monoclinic Te2GeO6 [P21/c], (010) face, t_film = 6.9 Å | SevenNet-l3i5 (machine-learned potential) | surface energy: 0.43 J/m2
Ag, (001) film, about 8 Å thick, with Pt for the outermost Ag | DFT-LDA (remark: doubtful) | density of states within about 0.2 eV of the Fermi level: 0.906 states/eV per atom
tetragonal Ba4Zr2HfTiO12 [I4mm], nitrogen incorporated on the oxygen sublattice (site 5 of 5), 4.17% N doping | r²SCAN | lattice constant a: 8.272 Å | lattice constant c: 8.397 Å | mean distance from the doped site to its 2 nearest neighbours: 2.136 Å | change in volume per atom: 0.904 %
monoclinic YSc2AlN4 [Cm], oxygen incorporated on the nitrogen sublattice (next to 1 Al, 4 Sc and 1 Y), site fraction 1/16 | MACE-MPA-0 (machine-learned potential) | substitution energy: -3.29 eV